We ran DFT-PBE on LiMn2O4 (Fd-3m) and found that its highest magnetic moment on any atom is 2.12 μ_B, its μ_0M_s is 0.86 T, its absolute spin polarisation at the Fermi level is 100 % and its energy of the lowest non-ferromagnetic order relative to the ferromagnetic state is 39 meV per magnetic atom.